Calculated properties

Formula  Space group  Functional  Surface energy γ [J/m²]
PtGe2O6 (11-1) surface  P21/c, no. 14  r²SCAN  1.29